Calculated properties

Compound	Space group	System	experiment	Theory	Remark	Result
Zr2Ga6C	Fm-3m	on the lattice of Ti2Ga6C	-	GGA-PBEsol	doubtful	mean NN distance 2.287 Å
orthorhombic Fe5Ni	Cmmm, no. 65	biaxial ε∥ = -0.75%, (001) plane	-	PET-OMat-S (machine-learned potential)	-	volume 11.5 Å³ per atom
ScIn2GaO6	R3	-	-	MACE-MPA-0+D3(BJ) (machine-learned potential)	-	volume 11.9 Å³ per atom
monoclinic Bi5SbAs6	Cm, no. 8	-	-	PET-OMAD-S (machine-learned potential)	-	formation energy from the elements 0.02 eV atom⁻¹
trigonal Hf2MoN3	P-3m1, no. 164	biaxial ε∥ = -1.2%, (0001) plane	-	r2SCAN meta-GGA	-	cell parameter a 3.160 Å; unit-cell edge length c 7.622 Å; D_calc 12.47 g/cc; mean NN distance 2.203 Å; min. N–1NN distance 2.183 Å; distance from N to its farthest first-shell neighbor 2.263 Å
cubic RhAl2	Fm-3m, no. 225	-	-	DFT-LDA	-	lowest ω_opt(Γ) (< 0 if imaginary) 255.2 1/cm
orthorhombic MoReCo2P2	Pmn21, no. 31	-	-	PET-OMat-S (machine-learned potential)	-	lowest ω_opt(Γ) (< 0 if imaginary) 118.8 1/cm
KSc3VP4	P-43m	+2.4% biaxial strain in the (001) plane	-	DFT-LDA	-	average DOS within approximately ±0.2 eV of the Fermi level 1.113 states/eV per atom; energy difference ΔE with respect to the unstrained lattice 4.578 meV atom⁻¹; average in-plane stress (tensile positive) 1.235 GPa
HfVRe	Imma	-	-	optB88-vdW	doubtful: it includes the strain energy of another functional's geometry	formation energy from the elements -0.41 eV atom⁻¹
tetragonal SiS2	-	-	SiS2 (Ibam): formation enthalpy = -250.6 kJ/mol (298 K)	PBE+D3(BJ)	-	formation energy from the elements -0.74 eV atom⁻¹
tetragonal CoPd3Ni2Si3	I-4m2, no. 119	external pressure of 6 GPa	-	GGA-PBEsol	-	calculated band gap 0.00 eV
orthorhombic CuCoNi2Al4	Pmmm, no. 47	-	-	PET-OMat-S (machine-learned potential)	-	formation energy from the elements -0.53 eV atom⁻¹
tetragonal TlCuMnN2	P-4m2, no. 115	-	-	PET-OMat-S (machine-learned potential)	without LO-TO splitting	highest phonon wavenumber at q = 0 (without LO–TO splitting) 530 1/cm
Hg4SSeTe2	P3m1	-	-	MACE-MPA-0 (machine-learned potential)	-	volume 33.1 Å³ per atom
orthorhombic NbMo	Cmmm, no. 65	-3% biaxial strain in (001), no Poisson relaxation	-	MACE-MPA-0 (machine-learned potential)	-	lowest ω_opt(Γ) (< 0 if imaginary) 190.5 1/cm
orthorhombic CoAgSn2	Pmn21, no. 31	-	-	PET-OMat-S (machine-learned potential)	-	volume 20.1 Å³ per atom